Simulation summary

## gas-phase ion-pair dissociation e⁻ + TaF3Cl2 → TaF3Cl⁺ + Cl⁻ + e⁻
B2GP-PLYP-D3(BJ)//ωB97X-D3(BJ) results
remark: not checked against measurements
reaction threshold energy from thermochemistry at 0 K: 8.15 eV

## freestanding (11-20)-oriented film of wurtzite AlN (P63mc, 10 cation layers thick), each surface carrying 4 added H2O per 27 Å²
r²SCAN on r²SCAN+rVV10 geometries results
remark: not checked against measurements; some molecules are loosely bound and turn easily; sensitive to the arrangement of H
absolute vacuum-level difference between the two surfaces: 0.00 eV

## H-passivated Si(110) slab, one H per top Si atom, with 3.2 HCl per square nanometre adsorbed on it, surface area of 1.25 nm² per cell
r²SCAN+rVV10 results
remark: a rebuilt layer, which a real surface needn't reach
mean net atomic charge (Bader) of added Cl with 1 Si neighbours: -0.77 e
⟨d(Cl–Si)⟩ for added Cl bonded to 1 Si: 2.057 Å

## clean (111) facet of Cu, RuO4 adsorbed on a full inhibitor layer of 1,2,4-triazole (bound by triazole → C2H2N3* + ½ H2; 5.4 per nm²), less one molecule per cell,, A = 1.48 nm² per cell
transition-state theory on rev-vdW-DF2//r²SCAN+rVV10 results
remark: not checked against measurements; the inhibitors move aside, over an unknown barrier; with estimated vibrations
Arrhenius E_des for intact molecular desorption at 250 °C: 2.27 eV
base-10 logarithm of the rate constant for desorption of the intact molecule in s⁻¹ at 150 °C: -10.0
base-10 logarithm of the rate constant for desorption of the intact molecule in s⁻¹ at 250 °C: -4.9
base-10 logarithm of the rate constant for desorption of the intact molecule in s⁻¹ at 350 °C: -1.4

## bare wurtzite ZnO(10-10), ordered monolayer of the thiol C10H5F17S (R-SH → RS* + H*, R = 1H,1H,2H,2H-perfluorodecyl, H* on a surface anion), packing density 2.39 molecules/nm², 2 per supercell
r²SCAN+rVV10 on rev-vdW-DF2 geometries results
remark: not checked against measurements
average reaction energy per adsorbate (uncoated surface and gas as reference, negative = favourable): -2.89 eV

## the gas-phase dissociation Ru(allyl)Br(CO)3 → Ru(allyl)Br(CO)2 + CO
PBE0-D3(BJ)//ωB97X-D3(BJ) results
remark: not checked against measurements
BDE(0 K): 1.58 eV

## hawleyite (CdS), substitutional Ta impurity at the Cd site
r²SCAN with HSE06 band edges results
remark: an unsure finite-size correction; such peaks were too low in GaN
vertical emission energy for radiative hole capture by the +2 state: 0.69 eV

## gas-phase ligand exchange between TaF5 and SiH2I2 to form TaF4I and SiH2FI
transition-state theory with Eckart tunneling on PW6B95-D3(BJ)//ωB97X-D3(BJ) results
remark: not checked against measurements
log10 rate constant (cm3 molecule-1 s-1, 100 °C, high-P limit): -20.3
log10 rate constant (cm3 molecule-1 s-1, 200 °C, high-P limit): -19.2
log10 rate constant (cm3 molecule-1 s-1, 300 °C, high-P limit): -18.4
log10 rate constant (cm3 molecule-1 s-1, 400 °C, high-P limit): -17.8

## a free-standing (010) film of 6 cation layers cut from polar orthorhombic (Pca21) HfO2, polar axis c, with 4 H2O taken up on each face per 26 Å² cell
r²SCAN on r²SCAN+rVV10 geometries results
remark: not checked against measurements; some molecules are loosely bound and turn easily; sensitive to the arrangement of H
absolute vacuum-level difference between the two surfaces: 0.00 eV

## elementary step cyclo[CCHCH2CHCHCHCH2CH]* + O* -> cyclo[CCCH2CHCHCHCH2CH]* + OH* on the Rh(111) surface
harmonic transition-state theory on rev-vdW-DF2 results
remark: this method missed its lab check on barriers
log10(k_f/s⁻¹) at 200 °C, per site at unit coverages: 0.6
log10(k_f/s⁻¹) at 300 °C, per site at unit coverages: 2.8
log10(k_f/s⁻¹) at 400 °C, per site at unit coverages: 4.4
log10 of the reverse rate constant in s⁻¹ at 300 °C, per site at unit coverages: 3.8

## Sr-substituted ZrO2 in the monoclinic P21/c structure (6.25% of cation sites, filled layer by layer in adjacent planes normal to the polar phase's c axis) with charge-balancing vacancies on 3.12% of the O sublattice, relaxed lattice, Zr30Sr2O62 simulation cell
DFT (PBEsol) results
remark: not checked against measurements
computed energy gap (counting any defect levels): 3.7 eV

## indium zinc oxide (amorphous, 5 In per 1 Zn), In atom (bonded to 5 O; 3.91 Å from the defect) at interstitial H (charge -1; as H on metal; nearest metals In at 1.9 Å, In at 2.0 Å, In at 2.2 Å, In at 3.2 Å and Zn at 3.3 Å)
r2SCAN meta-GGA results
remark: not checked against measurements; a learned potential made the glass; usually not the lowest form at this charge; without the cell's charged background, about 0.2 eV higher per unit of positive charge; with the core hole its sign may differ
initial-state indium 1s core-electron binding energy minus its mean value in the film without defects: 0.29 eV
ΔE_B(In 1s, initial state) with respect to the same site in the defect-free cell: -0.12 eV

## isolated neutral Cl–Xe diatomic system, energetically lowest electronic state obtained
scalar-relativistic r²SCAN results
HOMO level at 0.25 Å separation: -3.21 eV
HOMO level at 0.3 Å separation: -3.58 eV
HOMO level at 0.35 Å separation: -3.32 eV
HOMO level at 0.4 Å separation: -2.93 eV
HOMO level at 0.45 Å separation: -2.91 eV
HOMO level at 0.5 Å separation: -3.74 eV

## InGaZnO4 (amorphous, 6.9 surface OH per nm²), adsorbed product of the step O-GaEt2* + H2O → O-GaEt(OH)* + C2H6 (earlier: GaEt3 binds at O-H and loses Et as C2H6), surface concentration Γ = 0.86 nm⁻²
r²SCAN on r²SCAN+rVV10 geometries results
remark: one small patch, and a learned potential made the glass; the surface is metastable, as it has a lower form; the product may have lower forms
adsorbate-induced VL shift vs. the surface before adsorption: -0.33 eV

## α-cristobalite SiO2 (101) with silanol number α_OH = 4.9 nm⁻² (single silanols), C atom (in C4H11OSi; bonded to 3 H and C) of the adsorbed product of the step O-H* + SiMe3(OEt) → O-SiMe2(OEt)* + CH4, surface concentration Γ = 0.61 nm⁻²
HSE06 ΔSCF on r²SCAN+rVV10 geometries results
remark: not checked against measurements; the product may have lower forms
core-level C 1s binding-energy shift (relative to C bonded to 3 H and C in gaseous SiMe3(OEt)): 0.22 eV

## gaseous InMe(iBu), name: isobutyl(methyl)indium
binary-encounter-Bethe (BEB) theory on Hartree-Fock orbitals with an ωB97M-V threshold results
remark: not checked against measurements
total cross section for ionization by electron impact at 8 eV: 0.351 Å²
total cross section for ionization by electron impact at 10 eV: 0.906 Å²
total cross section for ionization by electron impact at 12 eV: 1.58 Å²
total cross section for ionization by electron impact at 15 eV: 3.25 Å²
total cross section for ionization by electron impact at 20 eV: 7.19 Å²
total cross section for ionization by electron impact at 30 eV: 12.7 Å²

## ordered Hf0.5Zr0.5O2 in Pc, complex of the O self-interstitial and the H interstitial, polar orthorhombic phase, Hf and Zr in alternate (001) planes, charge 0, spin 1/2, about C1 symmetry, nucleus: Hf with 7 O at 2.02 to 2.25 Å, 2.08 Å from the atom with the most spin
DD-PBE0 on HSE06 geometries results
remark: this charge is never the stable one; the isotropic part lacks core polarization
¹⁷⁷Hf Fermi contact hyperfine interaction: -22.0 MHz
¹⁷⁷Hf anisotropic hyperfine parameter b (A∥ = a + 2b): -0.54 MHz

## bare TiN(100) surface, ordered monolayer of the amine C6H7N (R-NH2 → RNH2*, R = phenyl), packing density 3.74 molecules/nm², 1 per supercell
r²SCAN+rVV10 on rev-vdW-DF2 geometries results
remark: not checked against measurements
average reaction energy per adsorbate (uncoated surface and gas as reference, negative = favourable): -1.23 eV
bare-substrate work function: 2.80 eV

## aqueous-phase oxidation of SiF3-SnH3 (a cluster representing SiGeSn) at the Si-Sn bond by the HO2⁻ ion, 3 additional explicit water molecules, 1 M etchant, stepwise oxidation
LC-ωPBE-D3(BJ)/SMD//B3LYP-D4 results
remark: this method missed its lab check
Gibbs free energy of the reactant complex relative to the separated reactants at 25 °C: 19.5 kJ/mol
free energy of TS1 (Si–O formation with H transfer) relative to the isolated reactants at 25 °C: 22.2 kJ/mol
relative Gibbs energy of intermediate 1 (adduct, 25 °C, separated reactants = 0): -56.1 kJ/mol
Gibbs free energy change ΔG on going from the separated reactants to the second TS (Si–Sn scission) at 25 °C: -15.8 kJ/mol
G(INT2) − G(separated reactants) at 25 °C (bond broken, new group on the center): -34.8 kJ/mol
G_rel of intermediate 3 (bond cleaved, new substituent on the central atom, 25 °C, zero at isolated reactants): -26.2 kJ/mol

## h-BN-like bulk Al0.67Sc0.33N (layers kept flat) with 4.17% cation-site Ca and 4.17% anion-site O substitution, stress-free, Al30Sc16Ca2N46O2 SQS supercell, one configuration
r²SCAN+rVV10 results
remark: not checked against measurements
a: 3.447 Å
c-axis length: 4.338 Å

## gaseous V(NH2)3, name: triamidovanadium
ωB97M-V//ωB97X-D3(BJ) results
proportion of V 3d character in the extra electron's orbital in the optimised anion structure: 76 %
proportion of V 4s character in the extra electron's orbital in the optimised anion structure: 22 %
RMS radius of the excess-electron orbital in the relaxed anion: 1.5 Å

## the reaction Al(CH3CH(CH3)O)Cl* → AlCl* + CH3CH(CH3)O* on Al-terminated Al3Ti(110)
harmonic transition-state theory on r²SCAN+rVV10//rev-vdW-DF2 results
remark: the same calculation in rev-vdW-DF2 missed its lab check on barriers; the saddle has no imaginary mode on a rigid slab
log10 k_f(200 °C) in s⁻¹: 5.0
log10 k_f(300 °C) in s⁻¹: 6.3
log10 k_f(400 °C) in s⁻¹: 7.2
log10 of the reverse rate constant in s⁻¹ at 300 °C, per site at unit coverages: 10.7

## fluorinated α-Al2O3 (0001) surface with 15.3 bridging F/nm², after uptake of 0.7 HF/nm², reaction HF(g) → HF(surface, split or whole), surface area of 1.37 nm² per cell
HSE06//r²SCAN+rVV10 results
remark: not checked against measurements
coverage-averaged reaction energy, 0 → this coverage: -0.05 eV

## In4 Sr1 in I4/mmm, cell and coordinates from the r²SCAN meta-GGA
r²SCAN + spin-orbit coupling results
ballistic conductance per unit area across the (001) plane: 0.146 ×10¹⁵ S/m²
ballistic conductance per unit area across the (100) plane: 0.296 ×10¹⁵ S/m²
ballistic conductance per unit area across the (110) plane: 0.284 ×10¹⁵ S/m²
ballistic conductance per unit area across the (101) plane: 0.280 ×10¹⁵ S/m²
ballistic conductance per unit area across the (111) plane: 0.276 ×10¹⁵ S/m²